Computed values

amorphous InGaZnO4, O atom (bonded to 2 In and 1 Ga; 3.98 Å from the defect) at an O vacancy (charge 0; the missing O was bonded to 1 In, 1 Ga and 2 Zn; nearest metals In at 1.7 Å, Ga at 1.7 Å, Zn at 2.4 Å, Zn at 2.8 Å and In at 3.6 Å)
functional: HSE06 on r2SCAN geometries
remark: such values missed their lab check; a learned potential made the glass
quadrupole coupling C_Q of ¹⁷O: 4.78 MHz

non-crystalline In–Ga–Zn oxide with [In]:[Ga]:[Zn] = 1:3:2, O atom (bonded to 2 Ga and 2 Zn; 2.86 Å from the defect) at an O vacancy (charge 0; the missing O was bonded to 3 Ga; nearest metals Ga at 1.4 Å, Ga at 1.6 Å, Ga at 3.3 Å, Zn at 3.3 Å and Zn at 3.3 Å)
functional: r2SCAN
remark: such values missed their lab check; a learned potential made the glass
quadrupole coupling C_Q of ¹⁷O: 2.98 MHz
field-gradient asymmetry η: 0.55

non-crystalline In–Ga–Zn oxide with [In]:[Ga]:[Zn] = 4:2:3, O atom (bonded to 2 In, 1 Ga and 1 Zn at 1.97 to 2.20 Å), defect-free, quenched sample 6
functional: LAK on r2SCAN geometries
remark: such values missed their lab check; a learned potential made the glass
quadrupole coupling C_Q of ¹⁷O: -2.25 MHz

non-crystalline In–Ga–Zn oxide with [In]:[Ga]:[Zn] = 2:1:1, O atom (bonded to 2 In and 1 Ga at 1.87 to 2.14 Å), defect-free, quenched sample 6
functional: r2SCAN
remark: such values missed their lab check; a learned potential made the glass
quadrupole coupling C_Q of ¹⁷O: 5.05 MHz
field-gradient asymmetry η: 0.51

non-crystalline In–Ga–Zn oxide with [In]:[Ga]:[Zn] = 10:1:1, O atom (bonded to 4 In at 2.17 to 2.30 Å), defect-free, quenched sample 2
functional: LAK on r2SCAN geometries
remark: such values missed their lab check; a learned potential made the glass
quadrupole coupling C_Q of ¹⁷O: 3.03 MHz